Simulation summary

According to PBEsol (partly with r2SCAN force constants) + T-matrix and Boltzmann transport, Rh replacing C (Rh_C) in 4H-carborundum (4H polytype, C k site, charge state -1, Rh relaxed off-site, free-carrier scattering neglected, directionally averaged) (remark: the same calculation in r2SCAN missed its lab check on dopants that give free carriers; the defect's scattering is probably a little low; from a small supercell, whose images affect the defect strongly) has a concentration of defects at which the phonon thermal conductivity at 300 K falls by 10% of 8.7e+17 per cm³ and a concentration of defects at which the phonon thermal conductivity at 300 K falls by 50% of 2.8e+19 per cm³. According to HSE06 (partly with r2SCAN force constants) + T-matrix and Boltzmann transport, K on In's site in ZnInGaO4 [R3m] (ordered model, charge -2, no free-carrier scattering, averaged over directions) (remark: the same calculation in r2SCAN missed its lab check on dopants that give free carriers; the defect's scattering is probably a little low; the real, disordered material conducts heat much less well) has a concentration of defects at which the phonon thermal conductivity at 300 K falls by 10% of 7.2e+19 per cm³.